Calculated properties

[PBE0-D3(BJ)//ωB97X-D3(BJ)] gas-phase negative ion formation via e⁻ + CrO2Cl(NH2) → CrOCl(NH2) + O⁻ (remark: not checked against measurements; the double hybrid and the other functionals disagree): reaction threshold energy from thermochemistry at 0 K = 2.71 eV
[B2GP-PLYP-D3(BJ)//ωB97X-D3(BJ)] electron-impact cracking of ReBr4 gas to ReBr3⁺ + Br + 2e⁻ (remark: not checked against measurements): reaction threshold energy from thermochemistry at 0 K = 10.72 eV
[r2SCAN-D4//ωB97X-D3(BJ)] dissociative attachment of a free electron to MoHCl (gas phase, products MoCl⁻ and H) (remark: not checked against measurements; a ground state's spin is unsure): reaction threshold energy from thermochemistry at 0 K = 1.26 eV
[ωB97M-V//ωB97X-D3(BJ)] the gas-phase dissociative electron attachment e⁻ + TiCl2(OMe)2 → TiCl2(OMe) + OCH3⁻ (remark: not checked against measurements): reaction threshold energy from thermochemistry at 0 K = 2.32 eV
[r2SCAN-D4//ωB97X-D3(BJ)] dissociative (e,2e) reaction of gas-phase CuO2 leading to neutral CuO and the O⁺ ion (remark: not checked against measurements; the double hybrid and the other functionals disagree; a ground state's spin is unsure): reaction threshold energy from thermochemistry at 0 K = 17.03 eV
[r2SCAN-D4//ωB97X-D3(BJ)] electron-impact cracking of TaF4Cl gas to TaF3Cl⁺ + F + 2e⁻ (remark: not checked against measurements): reaction threshold energy from thermochemistry at 0 K = 13.39 eV
[PBE0-D3(BJ)//ωB97X-D3(BJ)] gas-phase dissociative electron attachment e⁻ + HfEtCl2 → HfCl2⁻ + C2H5 (remark: not checked against measurements): reaction threshold energy from thermochemistry at 0 K = 1.66 eV
[PBE0-D3(BJ)//ωB97X-D3(BJ)] dissociative attachment of a free electron to ZnI2 (gas phase, products ZnI⁻ and I) (remark: not checked against measurements): reaction threshold energy from thermochemistry at 0 K = 0.94 eV
[ωB97M-V//ωB97X-D3(BJ)] gas-phase dissociative attachment (e + ZnCl2(AsH3) → Cl + ZnCl(AsH3)⁻, anion made up of weakly associated fragments) (remark: not checked against measurements): reaction threshold energy from thermochemistry at 0 K = 2.34 eV
[B2GP-PLYP-D3(BJ)//ωB97X-D3(BJ)] electron-impact cracking of PbCl2 gas to PbCl⁺ + Cl + 2e⁻ (remark: not checked against measurements): reaction threshold energy from thermochemistry at 0 K = 10.77 eV
[PBE0-D3(BJ)//ωB97X-D3(BJ)] dissociative (e,2e) reaction of gas-phase GaH2(PH3) leading to neutral GaH(PH3) and the H⁺ ion (remark: not checked against measurements): reaction threshold energy from thermochemistry at 0 K = 15.56 eV
[r2SCAN-D4//ωB97X-D3(BJ)] gas-phase dissociative electron attachment e⁻ + AlMe(acac) → AlMe + acac⁻, acac: acetylacetonato (remark: not checked against measurements): reaction threshold energy from thermochemistry at 0 K = 1.60 eV
[CCSD(T)//ωB97X-D3(BJ)] dissociative (e,2e) reaction of gas-phase YBr2 leading to neutral YBr and the Br⁺ ion (remark: not checked against measurements): reaction threshold energy from thermochemistry at 0 K = 15.85 eV
[r2SCAN-D4//ωB97X-D3(BJ)] the gas-phase dissociative electron attachment e⁻ + HfCl4(NCMe) → HfCl4⁻ + MeCN, NCMe: acetonitrile (remark: not checked against measurements): reaction threshold energy from thermochemistry at 0 K = -0.39 eV
[B2GP-PLYP-D3(BJ)//ωB97X-D3(BJ)] dissociative attachment of a free electron to SnH(OH)3 (gas phase, products Sn(OH)3⁻ and H) (remark: not checked against measurements): reaction threshold energy from thermochemistry at 0 K = -0.06 eV
[r2SCAN-D4//ωB97X-D3(BJ)] gas-phase dissociative ionization e⁻ + RuCpMe → RuCp⁺ + CH3 + 2 e⁻ (remark: not checked against measurements): reaction threshold energy from thermochemistry at 0 K = 8.64 eV
[r2SCAN-D4//ωB97X-D3(BJ)] gas-phase negative ion formation via e⁻ + PHBr → PH + Br⁻ (remark: not checked against measurements): reaction threshold energy from thermochemistry at 0 K = -0.50 eV
[ωB97M-V//ωB97X-D3(BJ)] reaction CF3OO(g) + e⁻ → CF3(g) + O2⁻(g), parent molecule: trifluoromethylperoxyl radical (remark: not checked against measurements): reaction threshold energy from thermochemistry at 0 K = 1.33 eV
[ωB97M-V//ωB97X-D3(BJ)] gas-phase negative ion formation via e⁻ + CHF2Br → CF2Br + H⁻ (remark: not checked against measurements): reaction threshold energy from thermochemistry at 0 K = 3.51 eV
[PBE0-D3(BJ)//ωB97X-D3(BJ)] gas-phase dissociative ionization e⁻ + Mg(NEtMe)(OH) → Mg(OH)⁺ + NEtMe + 2 e⁻ (remark: not checked against measurements): reaction threshold energy from thermochemistry at 0 K = 10.25 eV
[ωB97M-V//ωB97X-D3(BJ)] gas-phase dissociative electron attachment e⁻ + InMe(Me-amd) → In(Me-amd) + CH3⁻, Me-amd: N,N'-dimethylacetamidinato (remark: not checked against measurements): reaction threshold energy from thermochemistry at 0 K = 0.89 eV
[r2SCAN-D4//ωB97X-D3(BJ)] electron-impact cracking of WO2Cl gas to WO2⁺ + Cl + 2e⁻ (remark: not checked against measurements): reaction threshold energy from thermochemistry at 0 K = 13.67 eV
[ωB97M-V//ωB97X-D3(BJ)] the gas-phase dissociative electron attachment e⁻ + SiH(NSi2H6) → SiH⁻ + NSi2H6 (remark: not checked against measurements): reaction threshold energy from thermochemistry at 0 K = 3.55 eV
[r2SCAN-D4//ωB97X-D3(BJ)] reaction Te(SiH3)2(g) + e⁻ → Te(SiH3)(g) + SiH3⁻(g) (remark: not checked against measurements): reaction threshold energy from thermochemistry at 0 K = 1.28 eV
[CCSD(T)//ωB97X-D3(BJ)] electron-impact cracking of CClBrI2 gas to CBrI2⁺ + Cl + 2e⁻: reaction threshold energy from thermochemistry at 0 K = 10.37 eV
[ωB97M-V//ωB97X-D3(BJ)] dissociative attachment of a free electron to FeI(CO) (gas phase, products Fe(CO)⁻ and I) (remark: not checked against measurements; spin-contaminated): reaction threshold energy from thermochemistry at 0 K = 2.76 eV
[PBE0-D3(BJ)//ωB97X-D3(BJ)] the gas-phase dissociative electron attachment e⁻ + WHCl5 → WCl5 + H⁻ (remark: not checked against measurements): reaction threshold energy from thermochemistry at 0 K = 0.72 eV
[PBE0-D3(BJ)//ωB97X-D3(BJ)] dipolar dissociation (DD) channel e⁻ + HfF(NH3) → F⁻ + [Hf(NH3)]⁺ + e⁻ (gas phase) (remark: not checked against measurements): reaction threshold energy from thermochemistry at 0 K = 9.12 eV
[CCSD(T)//ωB97X-D3(BJ)] Pb⁺ + H⁻ ion-pair channel in gas-phase electron–PbH collisions (remark: not checked against measurements): reaction threshold energy from thermochemistry at 0 K = 8.20 eV
[CCSD(T)//ωB97X-D3(BJ)] the gas-phase dissociative electron attachment e⁻ + NbO(OH)3 → Nb(OH)3⁻ + O (remark: not checked against measurements; spin-contaminated): reaction threshold energy from thermochemistry at 0 K = 7.49 eV
[CCSD(T)//ωB97X-D3(BJ)] electron-impact cracking of Ti(O)H2 gas to Ti(O)H⁺ + H + 2e⁻ (remark: not checked against measurements; some of this molecule's thresholds have a large triples correction): reaction threshold energy from thermochemistry at 0 K = 10.31 eV
[r2SCAN-D4//ωB97X-D3(BJ)] gas-phase ion-pair formation e⁻ + As(OMe) → As⁻ + OCH3⁺ (rearranged) + e⁻ (remark: not checked against measurements): reaction threshold energy from thermochemistry at 0 K = 9.24 eV